| formula | functional | remark | result |
|---|---|---|---|
| single platinum adatom supported on monolayer HfS$_2$ in the 1T phase | rev-vdW-DF2 | the same calculation in r2SCAN+rVV10 missed its lab check on barriers | hopping diffusion barrier in the easiest direction 0.550 eV |
| a single S adatom on Pd(100) | RPBE | the same calculation in r2SCAN+rVV10 missed its lab check on barriers; the program warned about an electronic state; the slab's magnetism may be an artefact | hopping diffusion barrier in the easiest direction 1.152 eV |
| single tin adatom on the silicon (100)-(2×1) surface with one hydrogen atom bonded to every dimer atom | rev-vdW-DF2 | the same calculation in r2SCAN+rVV10 missed its lab check on barriers; assumes that the spin changes freely along the path | hopping diffusion barrier in the easiest direction 1.611 eV |
| individual In atom on an uncovered GaN(10$\bar{1}$0) substrate | rev-vdW-DF2 | the same calculation in r2SCAN+rVV10 missed its lab check on barriers | hopping diffusion barrier in the easiest direction 0.180 eV; hopping diffusion barrier in the second easiest direction 0.826 eV |
| single Ni adatom on monolayer h-BN under 3% of biaxial tension | r2SCAN+rVV10 | this method missed its lab check on barriers; the search for paths was incomplete; a saddle lies slightly off the traced path | hopping diffusion barrier in the easiest direction 0.375 eV |
| N monomer on Zn(0001) | DFT-PBEsol | the same calculation in r2SCAN+rVV10 missed its lab check on barriers | hopping diffusion barrier in the easiest direction 0.545 eV |
| a single Si adatom on Os(0001) | r2SCAN+rVV10 | this method missed its lab check on barriers | hopping diffusion barrier in the easiest direction 0.437 eV |
| Pt/Rh(111) (single adatom, 3% biaxial tensile strain) | r2SCAN+rVV10 | not checked against measurements; the slab's magnetism may be an artefact | hopping diffusion barrier in the easiest direction 0.172 eV |
| single hydrogen adatom supported on monolayer HfSe$_2$ in the 1T phase | rev-vdW-DF2 | the same calculation in r2SCAN+rVV10 missed its lab check on barriers | hopping diffusion barrier in the easiest direction 0.204 eV |
| a single Al adatom on Cu(100) under 3% of biaxial tension | DFT-PBEsol | not checked against measurements | hopping diffusion barrier in the easiest direction 0.595 eV; barrier for exchange with a surface atom 0.431 eV |
| Co monomer on Ta(110) with a quarter of the first-layer atoms replaced by Ti | RPBE | not checked against measurements; functionals disagree on its spin; the added element's arrangement is assumed | hopping diffusion barrier in the easiest direction 0.533 eV; barrier for exchange with a surface atom 1.292 eV |
| a single Ru adatom on Au(111) under 1.5% of biaxial tension | RPBE | not checked against measurements | hopping diffusion barrier in the easiest direction 0.088 eV; barrier for exchange with a surface atom 0.376 eV |
| H monomer on Al(110) | DFT-PBEsol | the same calculation in r2SCAN+rVV10 missed its lab check on barriers | hopping diffusion barrier in the easiest direction 0.212 eV; hopping diffusion barrier in the second easiest direction 0.289 eV |
| individual Mg atom on an uncovered TiC(100) substrate | rev-vdW-DF2 | the same calculation in r2SCAN+rVV10 missed its lab check on barriers | hopping diffusion barrier in the easiest direction 0.221 eV |
| F monomer on Mo(211) | DFT-PBEsol | the same calculation in r2SCAN+rVV10 missed its lab check on barriers | hopping diffusion barrier in the easiest direction 0.392 eV; hopping diffusion barrier in the second easiest direction 1.102 eV |
| individual Mg atom on an uncovered GaAs(110) substrate | DFT-PBEsol | the same calculation in r2SCAN+rVV10 missed its lab check on barriers | hopping diffusion barrier in the easiest direction 0.670 eV; hopping diffusion barrier in the second easiest direction 1.119 eV |
| Ta monomer on Nb(100) | DFT-PBEsol | the same calculation in r2SCAN+rVV10 missed its lab check on barriers | hopping diffusion barrier in the easiest direction 0.957 eV |
| single Mo atom adsorbed on a pseudomorphic Cu bilayer on Pt(111) | RPBE | not checked against measurements; the adatom is metastable, as it's lower once it enters or rearranges the surface; it may sink or react before it hops; it's partly embedded in the top layer; functionals disagree on its spin; the added element's arrangement is assumed | hopping diffusion barrier in the easiest direction 0.268 eV; barrier for exchange with a surface atom 0.089 eV |
| single Zn adatom supported on a WS$_2$ monolayer sheet | DFT-PBEsol | the same calculation in r2SCAN+rVV10 missed its lab check on barriers | hopping diffusion barrier in the easiest direction 0.026 eV |
| a single Zr adatom on bare TaC(100) | RPBE | the same calculation in r2SCAN+rVV10 missed its lab check on barriers | hopping diffusion barrier in the easiest direction 0.106 eV |
| Mg monomer on Ti(0001) | RPBE | the same calculation in r2SCAN+rVV10 missed its lab check on barriers | hopping diffusion barrier in the easiest direction 0.061 eV |
| individual B atom on an uncovered RuAl(110) substrate | r2SCAN+rVV10 | this method missed its lab check on barriers; the program warned about an electronic state; the slab's magnetism may be an artefact | hopping diffusion barrier in the easiest direction 1.762 eV |
| single Na adatom on a clean TiN(111) slab terminated by Ti | RPBE | the same calculation in r2SCAN+rVV10 missed its lab check on barriers; a barrier under about 0.01 eV isn't resolved; the search for paths was incomplete; a saddle lies slightly off the traced path; the program warned about an electronic state; the slab's magnetism may be an artefact | hopping diffusion barrier in the easiest direction 0.008 eV |
| a single Co adatom on two layers of pseudomorphic Rh on Ir(111) | r2SCAN+rVV10 | not checked against measurements; the program warned about an electronic state; the slab's magnetism may be an artefact; the added element's arrangement is assumed | hopping diffusion barrier in the easiest direction 0.181 eV |